{"compound": "InGaZnO4 in the amorphous phase", "system": "In atom (neighbours O at 2.13, 2.16, 2.17, 2.17, 2.18 and 2.20 Å; nearest metal In at 3.09 Å; 4.69 Å from the defect) at an O vacancy (charge +1; the missing O was bonded to 3 In and 1 Ga; nearest metals In at 2.0 Å, In at 2.1 Å, In at 2.4 Å, Ga at 2.4 Å and Ga at 2.9 Å)", "method": "HSE06 on r²SCAN geometries", "remark": "a learned potential made the glass; this form is never the stable one in HSE06", "local s spin magnetization inside the PAW sphere [electrons]": 0.003, "p spin population ρp inside the atom's PAW sphere [electrons]": 0.002, "local d spin magnetization in the PAW sphere [electrons]": 0.001}
{"compound": "Rh(CCHCHCHCH)(CO)2 (with cyclic CCHCHCHCH) adsorbed on the Rh(111) slab", "method": "rev-vdW-DF2", "remark": "a ligand is bound by another atom than usual", "sum of net atomic Bader charges over the adsorbate [e]": -0.59, "ΔΦ upon adsorption (1 adsorbate per 1.57 nm²) [eV]": -0.33, "highest harmonic vibrational frequency of the adsorbate [cm-1]": 3099}
{"compound": "gaseous Ta(iPr)Cl3", "system": "name: trichloro(isopropyl)tantalum", "method": "ωB97M-V//ωB97X-D3(BJ)", "remark": "not checked against measurements", "adiabatic IP (cation undergoes rearrangement) [eV]": 6.63}
{"compound": "gaseous NF2Br", "system": "name: bromodifluoroamine", "method": "B2GP-PLYP-D3(BJ)//ωB97X-D3(BJ)", "remark": "not checked against measurements; not a one-electron transition, so may not be a spectrum's first strong band", "vertical electron detachment energy of the weakly bound anionic fragment complex [eV]": 3.34}